When an orthorhombic intermetallic Rh3Co7(110) slab (space group Amm2, orthorhombic) (7.8 Å thin film) is calculated with GAM (remark: doubtful: it includes the strain energy of another functional's geometry), the surface formation energy is 2.33 J/m². We ran HSE06 on lead incorporated on the copper sublattice in tetragonal GaInCuAgSe4 (space group I-4, tetragonal) (1-in-4 replacement) and found that its calculated largest energy gap near the Fermi level is 0.829 eV and its calculated E_gap (HOMO-LUMO) is 0.000 eV. We ran BLYP on a slab cut parallel to the (10-11) plane of intermetallic Ba4Au3 (≈9 Å thick, Ba → Ca substitution at the outermost Ba sites) and found that its work function is 1.21 eV. When a tetragonal intermetallic Mn4Co3Ni(110) slab (space group P4/mmm, tetragonal) (6.0 Å thin film) is calculated with r2SCAN, the work function is 4.34 eV. When aluminum incorporated on the germanium sublattice in rhombohedral potassium gold germanide (K4Au7Ge2) (space group R-3m, rhombohedral) (1-in-4 replacement) is calculated with PET-OMat-S (machine-learned potential), the ΔE_sub is -0.07 eV. We ran rev-vdW-DF2 on monoclinic RhSb3Se3S5 (space group Cm, monoclinic) and found that its V/N is 23.2 Å³/atom. When the (010) surface of In4PAs3 (space group Pmn21) (17.1 Å film) is calculated with HISS, the electron affinity χ is 4.04 eV. When a monoclinic intermetallic TiV4Cr(010) slab (space group C2/m, monoclinic) (6.2 Å thin film) is calculated with r2SCAN, the surface formation energy is 2.56 J/m². We ran r2SCAN on the (110) surface of Ti4Fe5Al (space group P4/mmm) (8.2 Å film) (remark: doubtful) and found that its N(E) within ~0.2 eV of E_F is 0.704 states/eV per atom, its degree of spin polarisation around E_F is -32.61 % and its largest local magnetic moment (spin contribution) is 2.454 μB. We ran PBEsol on the neutral silver vacancy in tetragonal intermetallic Zr2AgIn (space group I4/mmm, tetragonal) (32-site supercell, all Δμ = 0 relative to the elemental phases) and found that its defect formation enthalpy ΔH_f is 1.90 eV. We ran r2SCAN+rVV10 on oxygen incorporated on the nitrogen sublattice in hexagonal ZnHf4N2S (space group P-6m2, hexagonal) (1-in-8 replacement) and found that its ΔE_sub is -0.55 eV. We ran HSE06 on trigonal intermetallic NiAl5 (space group P-3m1, trigonal) (remark: doubtful: it includes the strain energy of another functional's geometry) and found that its ΔH_f is -0.16 eV/atom. When the neutral nitrogen vacancy in tetragonal lithium calcium nitride (LiCaN) (space group P42/mmc, tetragonal) (24-atom simulation cell) is calculated with r2SCAN, the mean radial shift ⟨Δr⟩ of the defect's first neighbours (negative if inward) is 0.049 Å and the maximum host-atom displacement Δr_max is 0.170 Å. When a neutral I vacancy in Ag2H2OFI (space group P21) (28-atom cell, from the pure elements) is calculated with HSE06 (remark: doubtful: it includes the strain energy of another functional's geometry), the defect formation enthalpy ΔH_f is 2.75 eV. We ran HSE06 on silicon incorporated on the gallium sublattice (5-fold site) in hexagonal intermetallic CaPt4Ga6 (space group P-6m2, hexagonal) (1-in-18 replacement) and found that its ΔE_sub is 0.05 eV. When L12 FePd3 (space group Pm-3m) is calculated with LDA, the N(E) within ~0.4 eV of E_F is 1.173 states/eV per atom, the degree of spin polarisation around E_F is -51.91 % and the largest local magnetic moment (spin contribution) is 3.177 μB. In the lab, it shows an ordered moment of 2.7 μB (Cu3Au type, for Fe). When an atomically thin sheet of monoclinic ordered W0.5Mo0.5S2 (space group Pc, monoclinic) (2-layer-thick film) is calculated with HSE06+D3, the electron effective mass m* is 0.37 m_0. When orthorhombic intermetallic TiMoPt2Al4 (space group Pmm2, orthorhombic) is calculated with HSE06, the calculated bandgap is 0.00 eV. When a tetragonal intermetallic CaY2Zn2(100) slab (space group P4/mbm, tetragonal) (12.3 Å thin film) is calculated with HISS, the work function is 3.50 eV. We ran PBEsol on Sc5SiSe2S3 (space group C2/m) and found that its V/N is 19.9 Å³/atom. When platinum incorporated on the zinc sublattice in ilmenite-type ZnSiO3 (space group R-3, rhombohedral) (7.14% Pt doping) is calculated with PBEsol, the net μ_spin per cell is 2 μB and the largest local magnetic moment (spin contribution) is 1.193 μB. When a monoclinic intermetallic Pt3Cu4(100) slab (space group C2/m, monoclinic) (10.4 Å thin film) is calculated with r2SCAN, the calculated bandgap is 0.00 eV. We ran r2SCAN on the neutral phosphorus vacancy (site 5 of 5) in rhombohedral In7P5Sb2 (space group R3m, rhombohedral) (42-site supercell, all Δμ = 0 relative to the elemental phases) and found that its defect formation enthalpy ΔH_f is 2.28 eV. We ran r2SCAN on MgAl2HfO6 (space group R3) and found that its electron effective mass m* is 0.86 m_0.